First-principles data

formula  symmetry  method  result
rhombohedral GaBi3O6  R3  SevenNet-0 (machine-learned potential)  elastic constant C44 21.76 GPa; highest zone-centre vibration of the computed cell 553.0 cm⁻¹; Poisson's ratio (Hill average) 0.395; longitudinal speed of sound in a polycrystal 3.425 km/s; transverse speed of sound in a polycrystal 1.426 km/s; elastic Debye temperature 195.0 K
Hf5ZrN6  P-62m  PET-MAD-S 1.6 (machine-learned potential)  elastic constant C44 155.8 GPa; Poisson's ratio (Hill average) 0.177; longitudinal speed of sound in a polycrystal 5.951 km/s; transverse speed of sound in a polycrystal 3.729 km/s; elastic Debye temperature 540.1 K